First-principles data

The (107) surface of Cr2Mn3H5 (space group I4/mmm) was studied in DFT (r2SCAN), where its surface energy per unit area equals 1.43 J m-2.
Within r²SCAN+rVV10, NaSrCd2GeBi (space group P21/m) is found to have a formation energy of -0.46 eV/atom.
Within DFT (r2SCAN), BeB2C2 (space group Cc) is found to have a D_calc of 2.31 g/cm^3, a decomposition energy (negative if stable) of 25 meV/atom and a cohesive energy of the solid of 6.42 eV/atom.
Ta5Ge (space group Pm) was studied in DFT (r2SCAN), where its formation energy equals -0.16 eV/atom.
Ti3Nb2Sb (space group P321) was studied in DFT (r2SCAN), where its magnetic moment equals 0.00 μ_B/atom.
Within r²SCAN+rVV10, AuInMoS4 (space group P-3) is found to have a calculated lowest direct bandgap of 0.34 eV.
Ca2La4Ni3N6 (space group Immm) was studied in DFT (r2SCAN) (remark: the magnetic order is undecided), where its magnetic energy difference ΔE = E_other − EFM (lowest-energy other order) equals -2 meV per magnetic atom.
Cu2ZnAs2 (space group I4/mmm) was studied in r²SCAN+rVV10, where its magnetic moment equals 0.00 μ_B/atom.
the triclinic Mn4Al11(031) surface was studied in DFT (r2SCAN), where its surface energy per unit area equals 1.54 J m-2.
Within DFT (r2SCAN), Cs2NiAs2 (space group Pmma) is found to have a formation energy of -0.51 eV/atom.
CuFeCrO3 (space group P-3) was studied in r²SCAN+U, where its calculated band gap equals 0.00 eV.
Cu3Cd2O5 (space group Cmmm) was studied in r²SCAN+U, where its formation energy equals -0.90 eV/atom.
ordered AlGe0.5Si0.5Te3 (space group Cc) was studied in r²SCAN+rVV10, where its mean atomic volume equals 33.2 Å³/atom.
Within DFT (r2SCAN), Sr6CoRuSi (space group P-1) is found to have a mean atomic volume of 38.2 Å³/atom.
Co4Pd6Pt4Be (space group I4/mmm) (double counting: fixed, bands: r2scan, kelvin: 600) was studied in r²SCAN+DMFT at 600 K with a fixed double counting, paramagnetic, where its maximum single-axis long-lived local moment of the paramagnetic phase from DMFT equals 0.90 Bohr magnetons and its maximum root-mean-square z component of the instantaneous local moment in DMFT equals 1.65 Bohr magnetons.
InTiO3 (space group Pbca) was studied in r²SCAN+U, where its formation energy equals -2.60 eV/atom.